Calculated properties

With LAK, we obtain for La2Au4AgAl in R-3m (on the lattice of La2Au4AgPb) a computed band gap of 0.00 eV.